First-principles data

ordered Sn0.5Si0.5O2 (#4), N dopant on an O site (NO) (site 1 of 4), 1 of 16 replaced | PBEsol | substitution energy 4.83 eV
Al4TeSeS2 (P3m1), Ge substituting for Al (site 3 of 4), 1 in 16 | LDA (remark: doubtful: it includes the strain energy of another functional's geometry) | substitution energy 1.03 eV
GeTiO3, Bi dopant on a Ge site (BiGe) in a sheet, 1 of 6 replaced | LDA (remark: doubtful: it includes the strain energy of another functional's geometry) | substitution energy 1.77 eV
HfTe2 (P-3m1), Bi substituting for Hf, 1 in 9 | PET-OMAD-S (machine-learned potential) (remark: doubtful: it includes the strain energy of another functional's geometry) | substitution energy 2.52 eV
α-MoB2 (#191), S dopant on a B site (SB), 1 of 16 replaced | LAK | substitution energy 3.04 eV
ordered YSc0.5Al0.5N2 (#166), O dopant on a N site (ON) (next to 3 Al and 3 Y), 1 of 16 replaced | r2SCAN (remark: doubtful: it includes the strain energy of another functional's geometry) | substitution energy -2.98 eV
PdSeS (#14), As dopant on a S site (AsS), 1 of 8 replaced | r2SCAN (remark: doubtful: it includes the strain energy of another functional's geometry) | substitution energy 0.27 eV
beta-Si3N4 (#176), C dopant on a N site (CN) (site 1 of 2), 1 of 16 replaced | revTPSS (remark: doubtful: it includes the strain energy of another functional's geometry) | substitution energy 3.31 eV